Simulation summary

F_N in the TiN(001)/m-HfO₂(010)/TiN(001) stack with 3.7 excess O per nm² (interface 1, electrode-side interfacial plane, coordination 5 Ti, 9.4×10^13 cm^-2) was studied in r2SCAN (remark: one site in one model; only its sign was checked against measurements), where its ΔΦ_B,n (> 0 when the effective work function increases) equals 0.00 eV.